Calculated properties

Within rev-vdW-DF2, the elementary step CH2C(C)O* + * → CH2* + CCO* on Ru(0001) is found to have a length of the breaking C-C bond at the TS of 1.91 angstrom, a modulus of the imaginary harmonic frequency of the transition structure on a rigid slab of 435 cm^-1, a q_Bader(ads) at the TS of -0.92 e and an E_ZPE(TS) − E_ZPE(IS) of -0.12 eV.